First-principles data

| Compound | Symmetry | Functional | Density of states within about 0.4 eV of the Fermi level [states/eV per atom] |
|---|---|---|---|
| Ba-Mn-Al compound BaMnAl3 | Pm-3m, cubic | optB88-vdW | 0.413 |
| InGa3B2As6 | Pm | GAM | 0.053 |